compound & space group & case & theory & remark & result \\
\hline
amorphous HfO2 with 6.7 F per nm² & - & reaction SiMe3(NMe2) → SiMe3* + NMe2* (SiMe3(NMe2) = (dimethylamino)trimethylsilane), 1.19 nm² cell & optB88-vdW//r²SCAN+rVV10 & r2SCAN+rVV10 missed its lab check on barriers; a lower path may exist; one patch of a glass that a learned potential made; the slab has a lower form & transition-state energy relative to the adsorbed state 1.50 eV; apparent barrier (transition state vs. separated reactants) -0.06 eV \\
TaAl3 & I4/mmm & slip by [1-10] on (112), between atomic planes 2.29 Å apart & r2SCAN & - & modulus of the Burgers vector for this slip 5.424 Å \\
loss of the CF$_{3}$C(O)CC(CF$_{3}$)O ligand from Ir(CF$_{3}$C(O)CC(CF$_{3}$)O)* to the Ir(111) surface, leaving Ir* & - & - & rev-vdW-DF2 & this method missed its lab check & reaction barrier measured from the adsorbed reactant 1.01 eV \\
cyclo[C(CHCH2)CHCHCHCH] adsorbed on Co(0001) & - & - & RPBE//rev-vdW-DF2 & the same calculation in rev-vdW-DF2 missed its lab check & formation energy w.r.t. CH$_{4}$(g) + H$_{2}$(g) 8.81 eV \\
dissociation of adsorbed BHOC(CH$_{3}$)(CHC(CH$_{3}$)(O)) into adsorbed BOC(CH$_{3}$)(CHC(CH$_{3}$)(O)) and an adsorbed H atom on the (10$\bar{1}$5) surface of Ru & - & - & harmonic transition-state theory on RPBE//rev-vdW-DF2 & - & log10(k$_{f}$/s⁻¹) at 200 °C 13.0; log10(k$_{f}$/s⁻¹) at 300 °C 13.0; log10(k$_{f}$/s⁻¹) at 400 °C 13.0; log10 k$_{b}$ (s⁻¹ per site, unit coverages) at 300 °C 7.1 \\
gaseous Au(NH3) & - & name: amminegold & B2GP-PLYP-D3(BJ)//ωB97X-D3(BJ) & not checked against measurements & ionisation energy (vertical) 7.07 eV; first adiabatic ionization energy 6.79 eV; VEA 0.78 eV; adiabatic electron affinity (anion is a weakly bound complex of fragments) 1.93 eV; VDE of the anionic complex of weakly interacting fragments 2.41 eV \\
clean NiAl(110) & - & O atom (bonded to C, and to Al of the surface) of intact adsorbed COS, coverage 1.08 per nm² & PBEsol ΔSCF on r²SCAN+rVV10 geometries & its lab check passed, but had no case like this; at best metastable, as a reacted form is lower & O 1s core-level binding energy (CLBE, Fermi-level reference, aligned to one measured peak) 530.93 eV \\
silicon (amorphous, hydrogenated, 10 at.% H, cell formula H$_{12}$Si$_{108}$) & - & reaction Si-H + H2O → Si-OH + H2 of one molecule with one Si-H bond, at one 1.5 Å bond picked for a low transition state, with the attacked Si bonded to H at 1.50, Si at 2.32, Si at 2.37 and Si at 2.38 Å, and the leaving H to 1 Si & rev-vdW-DF2 on r²SCAN+rVV10 geometries & not checked against measurements; a learned potential made the glass; other bonds change too; some cells of the glass have a lower form & initial-state energy (molecule next to the bond) referenced to the free gas and the bare glass -0.59 eV \\
amorphous indium gallium zinc oxide with an atomic ratio of In:Ga:Zn = 1:3:2 & - & Ga atom (bonded to 4 O; 3.23 Å from the defect) at interstitial H (charge -1; as H on metal; nearest metals Zn at 1.6 Å, In at 2.1 Å, Ga at 2.4 Å, Ga at 3.1 Å and Ga at 3.2 Å) & HSE06 on r²SCAN geometries & such values missed their lab check; a learned potential made the glass; usually not the lowest form at this charge; includes a lasting rearrangement of the glass & NQCC C_Q for Ga-71 19.4 MHz \\
oxygen vacancy (V_O) close to the interface between amorphous ZrO$_{2}$ and amorphous Al$_{2}$O$_{3}$ & - & 3.0 Å into the amorphous Al2O3 from interface 1, at a site bonded to 3 Al & TASK & one site in one model; a metastable level in HSE06; the glass itself may hold the carrier; not converged with the cell's size; a lower structure may be missing; the same calculation in HSE06 missed its lab check & (+2/+1) charge transition level above the VBM of amorphous ZrO$_{2}$ 4.24 eV \\
one Ti atom on a free-standing 1H-WSe$_{2}$ sheet with an O impurity on one Se site of the upper surface & - & where it lands from above, in a periodic sheet of 81 atoms & HSE06+rVV10 on r²SCAN+rVV10 geometries & - & HOMO energy referenced to vacuum at the atom-bearing face -4.32 eV; energy of the lowest unoccupied state referenced to the atom-side vacuum level -3.43 eV \\
peroxide defect (q = +2) formed by hole self-trapping in amorphous Ga-Zn oxide with Ga:Zn = 1:5 & - & mean over sites at the top of the valence band, Fermi level at the conduction band minimum, against the perfect film & DD-PBE0 & a learned potential made the glass; not checked against measurements, and a related check on crystals missed & charged-state formation energy (q = +2) 4.79 eV \\
bixbyite In$_{2}$O$_{3}$ & - & $\mathrm{F_{i}}$ defect, charge 0, spin 1/2, about C1 symmetry, nucleus: In with 6 O at 2.12 to 2.27 Å, 2.27 Å from the atom with the most spin & HSE06 & - & NQCC of ¹¹⁵In 124 MHz; η 0.67; atomic spin population (Voronoi partitioning) -0.004 electrons; integrated s spin density inside the atomic PAW sphere -0.003 electrons; N$_{p}$↑ − N$_{p}$↓ in the atom's PAW sphere -0.004 electrons \\
H⁻ + PHCl dissociation channel of isolated PH$_{2}$Cl⁻ & - & - & ωB97M-V//ωB97X-D3(BJ) & not checked against measurements & dissociation energy D_0 3.13 eV \\
O2 adsorbed on bare TiN(100) & - & coverage 0.86 per nm², intact & vdW-DF2 & the same calculation in r2SCAN+rVV10 missed its lab check & E$_{ads}$ (negative for stable adsorption) -3.30 eV \\
amorphous In-Ga-Zn oxide (In:Ga:Zn = 4:1:1) & - & O atom (bonded to 3 In and 1 Zn; 2.93 Å from the defect) at interstitial H (charge -1; as H on metal; nearest metals In at 1.8 Å, In at 1.9 Å, Zn at 3.1 Å, In at 3.3 Å and Ga at 3.3 Å) & HSE06 on r²SCAN geometries & such values missed their lab check; a learned potential made the glass; usually not the lowest form at this charge & C_Q (e²qQ/h) of ¹⁷O 3.41 MHz \\
low-density a-InGaZnO$_{4}$ model with ρ = 5.53 g·cm⁻³ & - & In atom (with a share of the trapped electrons; neighbours O at 2.22, 2.31, 2.36 and 2.43 Å; nearest metal Zn at 2.96 Å; 2.47 Å from the defect) at interstitial H (charge -1; as a hydroxyl; nearest metals Zn at 2.4 Å, In at 2.5 Å, In at 2.5 Å, In at 2.6 Å and Ga at 2.9 Å) & r2SCAN & not checked against measurements; a learned potential made the glass; it may ionize in a larger cell; metals trap two of the electrons, and in HSE06 such forms are almost never as stable as charge +1; without the cell's charged background, about 0.2 eV higher per unit of positive charge; with the core hole its sign may differ & ΔE$_{B}$(In 1s, initial state) with respect to the pristine-film In average 0.34 eV; initial-state chemical shift of the In 1s XPS binding energy from the same atom's defect-free value 0.04 eV \\
Mo$_{2}$N(001) slab (β phase, Mo/N termination) with MoOBr adsorbed & - & - & detailed balance with unit sticking on rev-vdW-DF2 & this method missed its lab check on binding energies & log10 k$_{des}$(200 °C) in s⁻¹ -44.1; log10 k$_{des}$(300 °C) in s⁻¹ -33.1; log10 k$_{des}$(400 °C) in s⁻¹ -25.4 \\
amorphous indium gallium zinc oxide with an atomic ratio of In:Ga:Zn = 1:3:6 & - & O atom (neighbours Zn at 1.94 Å (which has 4 O), Zn at 1.95 Å (5 O), Zn at 1.97 Å (4 O), In at 2.08 Å (6 O)), defect-free, quenched sample 2 & r²SCAN ΔSCF & not checked against measurements; a learned potential made the glass & O 1s XPS binding energy shift vs. the mean over O atoms in the defect-free film -0.40 eV \\
the aqueous cleavage of the Si-O bond of Si(OSiH3)2F-OSiH3 (a cluster model of SiO2) by F⁻ with NH4⁺ & - & 3 further explicit waters, etchant at 1 mol/L, its parts already together, associative path & ωB97M-V/SMD//B3LYP-D4 & this method missed its lab check & ΔG$_{RC}$ relative to isolated reactants (T = 25 °C) 15.6 kJ/mol; Gibbs free energy change at 25 °C from the separated reactants to transition state 1 (Si-F bond-forming step) 24.6 kJ/mol; ΔG(INT1, adduct) at 25 °C relative to separated reactants 2.7 kJ/mol; Gibbs free energy of TS2 (Si–O bond formation) relative to the separated reactants at 25 °C 36.7 kJ/mol; Gibbs free energy change from the separated reactants to the second intermediate, an adduct, at 25 °C 29.6 kJ/mol; Gibbs free energy of TS3 (3 H transfers) relative to the separated reactants at 25 °C 70.7 kJ/mol \\
zinc-blende GaAs & F-43m & Si on As's site next to a vacancy of Ga, charge -2, atom: Ga with 1 Si at 2.40 Å and 3 As at 2.45 to 2.50 Å, 2.4 Å from the defect & r²SCAN ΔSCF & such values missed their lab check, which had only other elements; one k-point can split like atoms by about 0.3 eV & Ga 2p core-level binding energy shift from the defect-free crystal -0.64 eV; initial-state Ga 2p binding-energy shift with respect to the pristine crystal -0.55 eV; final-state contribution to the Ga 2p core-level shift relative to the perfect crystal -0.09 eV \\
4H-SiC & #186 & $\mathrm{Rh_{i}}$ defect, net spin 1 μB at charge +2 and 2 μB at charge +1 & r2SCAN & the spin is unsure; this method missed its lab check & E(2+/+) - E$_{VBM}$ 0.77 eV; E$_{CBM}$ - E(2+/+) 1.84 eV \\
gaseous Al(OMe)3 & - & name: trimethoxoaluminium & binary-encounter-Bethe (BEB) theory on Hartree-Fock orbitals with an ωB97M-V threshold & not checked against measurements & total ionisation cross section σ$_{ion}$ for 12 eV electrons 0.303 Å²; total ionisation cross section σ$_{ion}$ for 15 eV electrons 1.49 Å²; total ionisation cross section σ$_{ion}$ for 20 eV electrons 4.34 Å²; total ionisation cross section σ$_{ion}$ for 30 eV electrons 9.28 Å²; total ionisation cross section σ$_{ion}$ for 50 eV electrons 13.8 Å²; total ionisation cross section σ$_{ion}$ for 70 eV electrons 15.2 Å² \\
the reaction Rh(C2H5)F5* → RhF5* + C2H5* on Al/Rh-terminated RhAl(110) & - & - & harmonic transition-state theory on optB88-vdW//rev-vdW-DF2 & the same calculation in rev-vdW-DF2 missed its lab check on barriers; no saddle, as the path falls straight to the products; a reactant or product has no intact minimum; further bonds break past the saddle & log10 k$_{b}$ (s⁻¹ per site, unit coverages) at 300 °C -6.3 \\